Simulation summary

- addition MoOCl<sub>3</sub>(g) + H<sub>2</sub>(g) → MoH(OH)Cl<sub>3</sub>(g): ωB97X-D3(BJ) Mo Hirshfeld charge (product) 0.69 e
- the gas-phase insertion MoCl4 + SiCl2 → Mo(SiCl3)Cl3: ωB97X-D3(BJ) Mo Hirshfeld charge (product) 0.49 e, Si Hirshfeld charge (product) 0.18 e
- gas-phase reaction MoOF4 + SiH3OSiOSiH3 → MoO(SiF(OSiH3)2)F3, second reactant: a molecular model of a twofold Si, which is a silylene; surface modeled: silica: ωB97X-D3(BJ) Mo Hirshfeld charge (product) 0.92 e, Hirshfeld partial charge on Si at the reaction center of the product 0.46 e
- gas-phase reaction MoOF4 + Si(OOH)(OSiH3)3 → Mo(OOSi(OSiH3)3)(OH)F4, second reactant: a molecular model of a hydroperoxide; surface modeled: silica: ωB97X-D3(BJ) Mo Hirshfeld charge (product) 1.07 e
- gas-phase reaction MoOF4 + SiH(OSiH3)3 → Mo(Si(OSiH3)3)(OH)F4, second reactant: a molecular model of a hydride; surface modeled: silica: ωB97X-D3(BJ) (remark: a species has a lower, rearranged form) Mo Hirshfeld charge (product) 0.91 e
- gas-phase reaction Mo(MeCp)(CO)(NO) + SiH3OH → MoH(OSiH3)(MeCp)(CO)(NO), second reactant: a molecular model of a lone silanol, in its smallest model; surface modeled: silica: ωB97X-D3(BJ) Mo Hirshfeld charge (product) 0.51 e
- the gas-phase reaction MoOF4 + SiH3NHSiH3 → Mo(N(SiH3)2)(OH)F4, second reactant: a molecular model of an imide bridge; surface modeled: silicon nitride: ωB97X-D3(BJ) Mo Hirshfeld charge (product) 1.05 e
- gas-phase reaction MoOF4 + cyclo[OSiH2OSiH2] → MoO(OSiH2OSiH2F)F3, second reactant: a molecular model of a siloxane ring of two Si; surface modeled: silica: ωB97X-D3(BJ) (remark: the new group bends back onto the metal, which a surface may not allow) Mo Hirshfeld charge (product) 1.06 e, Hirshfeld partial charge on Si at the reaction center of the product 0.52 e
- gas-phase reaction Mo(CO)5 + Si(OH)(OSiH3)3 → MoH(OSi(OSiH3)3)(CO)5, second reactant: a molecular model of a lone silanol; surface modeled: silica: ωB97X-D3(BJ) (remark: the product's new H bridges the metal and a ligand's carbon) Mo Hirshfeld charge (product) 0.35 e
- the gas-phase reaction MoO2Br2 + Si(OOH)(OSiH3)3 → MoO(OOSi(OSiH3)3)(OH)Br2, second reactant: a molecular model of a hydroperoxide; surface modeled: silica: ωB97X-D3(BJ) (remark: the new group bends back onto the metal, which a surface may not allow) Mo Hirshfeld charge (product) 0.85 e
- addition MoO<sub>2</sub>Cl<sub>2</sub>(g) + NH<sub>3</sub>(g) → Mo(NH<sub>2</sub>O)(OH)Cl<sub>2</sub>(g): ωB97X-D3(BJ) Mo Hirshfeld charge (product) 0.68 e, N Hirshfeld charge (product) -0.10 e